First-principles data

Crystal & Space group & Case & Method & Electron work function [eV] \\
\hline
Nb$_2$Sn intermetallic & I4/mmm & (001) slab, 13.6 Å film & r2SCAN & 3.60 \\
W3MoC4 & - & (100) film, about 7 Å thick ({11-20} on the underlying hexagonal axes) & PBEsol & 4.63 \\
NbRuP & Pnma & (001) surface, 10.7 Å film & BEEF-vdW & 4.19 \\
AgCu$_2$Zn$_3$ intermetallic & P4/mmm & (110) slab, 6.0 Å film & N12 & 4.16 \\